First-principles data

With HSE, we obtain for a defect pair of an Y substitutional on Hf and the F interstitial in monoclinic HfO2 (remark: Y_Hf–F_i can rearrange into a lower defect; shallow levels aren't counted) a q_min (most negative stable charge) of -2 e.